DFT results

* hexagonal CsKSn2P2 (#194), start: r²SCAN: GW (G₀W₀@r2SCAN) computed energy gap 1.25 eV